Computed values

Calculations on SrHfPd₂ (space group P4/mmm, no. 123) with hybrid DFT (HSE06) yield a density of states within about 0.2 eV of the Fermi energy of 0.498 states/eV per atom and a mean magnitude of the group velocity on the Fermi surface of 5.161 10⁵ m/s. Calculations on CoMn₇ (space group Fm3̄m, no. 225) (in the unit cell of CoNi₇) with AM05 yield a density of states within about 0.2 eV of the Fermi energy of 1.347 states/eV per atom, a near-E_F spin polarization of 2.56 % and a largest atomic spin magnetic moment of 0.796 Bohr magnetons.